Simulation summary

r²SCAN run on Ti2CN (space group P4/mmm), dilute solid solution of barium finished: E_sol(Ba_Ti) = 7.74 eV, enthalpy of solution of Ba substituting for Ti at the solubility limit = 8.01 eV, ΔV per Ba-for-Ti substitution = 20.9 Å3